r²SCAN+rVV10 predicts that BiCu₂InTe₄ [Pm] has a calculated density of 6.75 g/cm3, an energy above the convex hull of competing phases of 44 meV atom⁻¹ and a cohesive energy of 3.15 eV/atom.
r²SCAN+rVV10 predicts that CoPt₂Te₄ [P-3m1] has a calculated density of 9.88 g/cm3, an energy above the convex hull of competing phases of 21 meV atom⁻¹, a cohesive energy of 4.24 eV/atom and a D(EF) of 0.47 per eV per atom.
Experiment gives Fe5Si3 (hexagonal, P63/mcm) a density of 6.55 g/cm³. PBEsol predicts that Fe₅Si₃ [I4/mcm] has a calculated density of 6.94 g/cm3, an energy above the convex hull of competing phases of 69 meV atom⁻¹ and a D(EF) of 0.71 per eV per atom.
r2SCAN predicts that BaTiP₂ [C2/m] has a calculated density of 4.09 g/cm3, an energy above the convex hull of competing phases of 242 meV atom⁻¹, a cohesive energy of 4.41 eV/atom and a D(EF) of 0.09 per eV per atom.
Experiment gives CuAlS2 (I-42d) a density of 3.47 g/cm³ (chalcopyrite). r²SCAN+rVV10 predicts that chalcopyrite CuAlS₂ [I-42d] has a calculated density of 3.53 g/cm3, an energy above the convex hull of competing phases of -53 meV atom⁻¹ and a cohesive energy of 4.48 eV/atom.
r2SCAN predicts that Na₂PtZrO₅ [Pnma] has a calculated density of 6.42 g/cm3 and a cohesive energy of 5.18 eV/atom.
r2SCAN gives Nb₃O₅ [P-1] (no spin) a calculated density of 5.70 g/cm3, a cohesive energy of 6.84 eV/atom and a D(EF) of 0.234 per eV per atom.
r2SCAN predicts that Cu₃Zn₂O₅ [P-4m2] has a calculated density of 5.96 g/cm3, an energy above the convex hull of competing phases of 40 meV atom⁻¹ and a cohesive energy of 3.96 eV/atom.
r²SCAN+U+rVV10 gives MnFeO2(OH) [Cmc21] a calculated density of 4.63 g/cm3 and an energy above the convex hull of competing phases of 63 meV atom⁻¹.
r²SCAN+rVV10 gives Zr₂N₂Te [P-3m1] a calculated density of 6.75 g/cm3, an energy above the convex hull of competing phases of 6 meV atom⁻¹, a cohesive energy of 6.51 eV/atom and a D(EF) of 0.11 per eV per atom.
r2SCAN predicts that Si₃S₄ [P2₁2₁2₁] has a calculated density of 1.98 g/cm3, an energy above the convex hull of competing phases of 28 meV atom⁻¹ and a cohesive energy of 4.31 eV/atom.
PBEsol gives Mo(N3)2N [P4mm] a calculated density of 1.95 g/cm3, an energy above the convex hull of competing phases of 519 meV atom⁻¹ and a D(EF) of 0.15 per eV per atom.
r2SCAN gives Ni₂C [P-3m1] a calculated density of 7.21 g/cm3, an energy above the convex hull of competing phases of 38 meV atom⁻¹, a cohesive energy of 5.60 eV/atom and a D(EF) of 0.76 per eV per atom.
r2SCAN gives Ba₂CuTaTe₅ [P1] a calculated density of 5.69 g/cm3, an energy above the convex hull of competing phases of 90 meV atom⁻¹ and a cohesive energy of 4.08 eV/atom.
r2SCAN gives KLi₂Ca₄Fe₈As₈P₄ [C2/m] a calculated density of 4.55 g/cm3, an energy above the convex hull of competing phases of 46 meV atom⁻¹, a cohesive energy of 3.84 eV/atom and a D(EF) of 0.28 per eV per atom.
r2SCAN gives HfGaC [P4/nmm] a calculated density of 8.74 g/cm3, a cohesive energy of 5.98 eV/atom and a D(EF) of 0.316 per eV per atom.
r2SCAN gives BaYO(BO₃) [Pnma] a calculated density of 4.80 g/cm3, an energy above the convex hull of competing phases of 48 meV atom⁻¹ and a cohesive energy of 6.67 eV/atom.
r2SCAN gives Ni₂Bi₃ [R-3c] a calculated density of 11.15 g/cm3, an energy above the convex hull of competing phases of 38 meV atom⁻¹, a cohesive energy of 3.18 eV/atom and a D(EF) of 0.54 per eV per atom.
r²SCAN+rVV10 predicts that Ti2SnO5 [P21/c] has a calculated density of 4.45 g/cm3, an energy above the convex hull of competing phases of 65 meV atom⁻¹ and a cohesive energy of 6.28 eV/atom.
r2SCAN gives Ca₂TbCr₃Te₄ [P4mm] a calculated density of 5.63 g/cm3, an energy above the convex hull of competing phases of 332 meV atom⁻¹ and a D(EF) of 0.17 per eV per atom.
r²SCAN+rVV10 predicts that HgBeSe₂ [Pca2₁] has a calculated density of 6.92 g/cm3, an energy above the convex hull of competing phases of 32 meV atom⁻¹ and a cohesive energy of 3.07 eV/atom.
r²SCAN+rVV10 gives In₂SiTe₆ [Cm] a calculated density of 6.03 g/cm3, a cohesive energy of 2.89 eV/atom and a D(EF) of 0.401 per eV per atom.
r²SCAN+rVV10 gives VPdCuP2 [P21/m] a calculated density of 6.90 g/cm3, an energy above the convex hull of competing phases of 108 meV atom⁻¹, a cohesive energy of 4.59 eV/atom and a D(EF) of 0.42 per eV per atom.
r2SCAN predicts that La2ZrO5 [P21/c] has a calculated density of 6.55 g/cm3 and a cohesive energy of 7.22 eV/atom.
r²SCAN+rVV10 gives TiVO₄(NO₃) [P2₁/m] a calculated density of 2.92 g/cm3, an energy above the convex hull of competing phases of 39 meV atom⁻¹ and a cohesive energy of 5.40 eV/atom.
In experiments on TiN (Fm-3m), the density is 5.4 g/cm³ (face-centred cubic, 298 K) and the cohesive energy is 305 kcal/mol. r2SCAN gives TiN a calculated density of 5.42 g/cm3, a cohesive energy of 6.68 eV/atom and a D(EF) of 0.407 per eV per atom.
r²SCAN+U gives YNiNbO₅ [Imm2] a calculated density of 4.53 g/cm3 and an energy above the convex hull of competing phases of 332 meV atom⁻¹.
r2SCAN gives Cs₇(CN)Br₆ [Cm] a calculated density of 4.24 g/cm3, an energy above the convex hull of competing phases of 19 meV atom⁻¹ and a cohesive energy of 3.37 eV/atom.
r²SCAN+U gives CaFeO₂ [I4₁/amd] a calculated density of 4.43 g/cm3 and an energy above the convex hull of competing phases of 25 meV atom⁻¹.
r2SCAN predicts that Sn₅Si [P-1] has a calculated density of 5.25 g/cm3, an energy above the convex hull of competing phases of 45 meV atom⁻¹, a cohesive energy of 3.45 eV/atom and a D(EF) of 0.01 per eV per atom.
r2SCAN predicts that Sr4SnO5 [Cm] has a calculated density of 5.30 g/cm3, an energy above the convex hull of competing phases of 48 meV atom⁻¹ and a cohesive energy of 5.13 eV/atom.
r²SCAN+rVV10 predicts that LaBiSnO₆ [Pna2₁] has a calculated density of 7.47 g/cm3 and a cohesive energy of 5.17 eV/atom.